Calculations on LaGeI (P-3m1, #164) with r²SCAN+rVV10 yield an energy per unit area required to peel a layer from the bulk of 13.5 meV/Å^2 and an exfoliation energy E$_{exf}$ (dispersion term omitted) of 2.1 meV/Å^2.

Calculations on LiRbO (P4/nmm, #129) with optB86b-vdW yield an energy per unit area required to peel a layer from the bulk of 14.9 meV/Å^2.

With r²SCAN+rVV10, we obtain for β-gold monoselenide (C2/m, #12) an energy per unit area required to peel a layer from the bulk of 26.4 meV/Å^2 and an exfoliation energy E$_{exf}$ (dispersion term omitted) of 9.1 meV/Å^2.

With r²SCAN+D4, we obtain for platinum(IV) sulfide (P2$_1$/c, #14) an energy per unit area required to peel a layer from the bulk of 23.8 meV/Å^2.

Calculations on GdSBr (R-3m) with r²SCAN+rVV10 yield an energy per unit area required to peel a layer from the bulk of 12.2 meV/Å^2 and an exfoliation energy E$_{exf}$ (dispersion term omitted) of 2.1 meV/Å^2.

With r²SCAN+rVV10, we obtain for MnBrCl (Pmmn) an energy per unit area required to peel a layer from the bulk of 12.6 meV/Å^2.

With r²SCAN+D4, we obtain for Hf2N2IBr (P21/m) an energy per unit area required to peel a layer from the bulk of 11.9 meV/Å^2.

Calculations on BiLa$_2$Br$_2$ (R-3m, #166) with vdW-DF3-opt2 yield an energy per unit area required to peel a layer from the bulk of 13.3 meV/Å^2.

With optB86b-vdW, we obtain for 3R-niobium diselenide an energy per unit area required to peel a layer from the bulk of 28.0 meV/Å^2.

Calculations on 1T-ZrTe2 (P-3m1) with r²SCAN+D4 yield an energy per unit area required to peel a layer from the bulk of 15.9 meV/Å^2 and an exfoliation energy E$_{exf}$ (dispersion term omitted) of 6.0 meV/Å^2.

Calculations on orthorhombic germanium monosulfide (Pnma, #62) (orbitals: Ge S) with r²SCAN+D4 yield an energy per unit area required to peel a layer from the bulk of 26.8 meV/Å^2, a Ge s contribution to the monolayer valence band maximum of 15 %, a relative Ge-p weight at the valence band edge of the isolated layer of 23 %, a S s contribution to the monolayer valence band maximum of 1 %, a relative S-p weight at the valence band edge of the isolated layer of 60 % and a monolayer CBM Ge(s) fraction of 3 %.

With r²SCAN+rVV10, we obtain for KGdBr4 (P2/m) an energy per unit area required to peel a layer from the bulk of 9.1 meV/Å^2.